Within DFT-HSE06, Cs$_{2}$ScBr$_{5}$ (space group No. 123) (in the unit cell of Cs$_{2}$ScCl$_{5}$) is found to have a calculated electronic band gap of 3.99 eV. Ta2W6NbMo (space group Amm2) was studied in DFT-PBEsol, where its density of states within about 0.2 eV of the Fermi energy equals 0.430 states/eV per atom. TaTi$_{2}$S$_{4}$Se$_{2}$ (space group No. 156) was studied in rev-vdW-DF2, where its formation energy from the elements equals -1.14 eV per atom. Within rVV10, CSe$_{2}$ (space group No. 136) (at 0.5 gigapascals) is found to have a second-order elastic constant C$_{33}$ of 15.32 GPa, a second-order elastic constant C$_{44}$ of 4.25 GPa and a ν$_{H}$ of 0.399. Within PET-OMAD-S (machine-learned potential), TiIrCuAl$_{5}$ (space group No. 156) is found to have a volume of 15.2 Å3/atom. Within PET-OMat-S+D3(BJ) (machine-learned potential), Cd5BeS5Se (space group Cm) is found to have a G$_{Hill}$ of 18.49 GPa, a VRH Young's modulus of 50.29 GPa, a ν$_{H}$ of 0.360, a polycrystalline longitudinal sound velocity of 4.212 km/s, a transverse sound velocity v$_{t}$ of the polycrystalline aggregate of 1.969 km/s and an elastic Debye temperature θ$_{D}$ of 230.4 K. Within vdW-DF2, ordered Rb$_{0.8}$Na$_{0.2}$H (space group No. 166) (remark: doubtful) is found to have a directionally averaged hole effective mass (harmonic mean) of 1.682 mₑ. Within r²SCAN+rVV10, SnPt$_{2}$S$_{4}$Se$_{2}$ (space group No. 156) is found to have an absorption edge at α = 10 μm⁻¹ of 1.502 eV, a R(589 nm) of 44.63 %, a refractive index at 589 nm of 3.968, an extinction coefficient at 589 nm of 1.996, a refractive index at 193 nm of 2.415 and an extinction coefficient at 193 nm of 1.701. Mn$_{2}$CuCd (space group No. 216) was studied in DFT (LDA), where its density of states within about 0.2 eV of the Fermi energy equals 0.957 states/eV per atom, its mean magnitude of the group velocity on the Fermi surface equals 2.502 10⁵ m/s, its spin polarization near E$_{F}$ equals 0.95 % and its largest local spin magnetic moment μ$_{spin}$ equals 3.096 μB. Within DFT-r2SCAN, Li2TlAsS4 (space group I-42m) is found to have a calculated minimum direct band gap of 1.803 eV. Within r²SCAN+D3(BJ), SrPtCl$_{6}$ (space group No. 166) (in the unit cell of SrPtBr$_{6}$) (remark: doubtful) is found to have a directionally averaged hole effective mass (harmonic mean) of 4.304 mₑ. Ca2ZnNSb (space group P21/m) (+1% biaxial strain in the (100) plane, other dimensions held) was studied in DFT-HSE06, where its calculated electronic band gap equals 0.94 eV.